formula; system; method; remark; size of the vacuum-level shift from one face to the other [eV]
a free-standing (001) film of 6 cation layers cut from monoclinic (P21/c) HfO2; with 2 HF taken up on each face per 26 Å² cell; LDA on r²SCAN+rVV10 geometries; "not checked against measurements; sensitive to the arrangement of H"; 0.55
freestanding Hf0.5Zr0.5O2 membrane with (010) faces and 6 cation layers, derived from the polar oIII polymorph (Pca2_1); polar axis [001], Hf planes alternating with Zr planes, NH-for-O substitution at a coverage of 2 per 27 Å² on each surface; LDA on r²SCAN+rVV10 geometries; "not checked against measurements; sensitive to the arrangement of H"; 0.00
vacuum-separated ZrO2 (110) slab containing 6 cation planes and constructed from the tetragonal structure (space group P42/nmc); Miller indices referred to a 3.6 × 3.6 × 5.2 Å cell, 1 HF adsorbed per 26 Å² surface cell on each side; r²SCAN on r²SCAN+rVV10 geometries; "not checked against measurements; it may have no barrier to the lower form; sensitive to the arrangement of H; only metastable"; 0.01